Calculated properties

With DFT-HSE06, we obtain for the (N(O) + Li(i)) complex in alpha-quartz SiO2 (charge +1, spin 1/2, about C1 symmetry, nucleus: Li with 3 O at 1.94 to 1.98 Å, 1 N at 2.00 Å and 2 Si at 2.58 Å, part of the defect, 2.0 Å from the atom with the most spin) a principal ⁷Li hyperfine value (smallest in size) of 1.86 MHz, a principal ⁷Li hyperfine value (middle in size) of -5.59 MHz and a principal ⁷Li hyperfine value (largest in size) of -6.42 MHz. Calculations on the (La(Hf) + Li(i)) complex in monoclinic HfO2 in P2_1/c, monoclinic (charge +1, spin 1/2, about C1 symmetry, nucleus: Li with 4 O at 1.83 to 2.02 Å and 3 Hf at 2.58 to 2.75 Å, part of the defect, 2.8 Å from the atom with the most spin) with DFT-HSE06 yield a principal ⁷Li hyperfine value (smallest in size) of 1.41 MHz, a principal ⁷Li hyperfine value (middle in size) of -2.42 MHz and a principal ⁷Li hyperfine value (largest in size) of -3.58 MHz.